Simulation summary

[Sc(C2H5O7P2)(H2O)4] in water (pentagonal bipyramidal, singlet, ligand bound by 3 phosphoryl O, protonated at alcohol O and phosphoryl O; ligand, in any protonation state: 1-hydroxyethane-1,1-diphosphonate) was studied in ωB97M-V/SMD//B3LYP-D4 with no outer waters, where its minimum Wiberg bond order for Sc–O(P) bonds to the ligand equals 0.40, its highest Wiberg bond order from Sc to the ligand's phosphoryl O equals 0.52, its lowest Sc–OH2 Wiberg bond index equals 0.29 and its maximum Sc–OH₂ Wiberg bond index equals 0.33.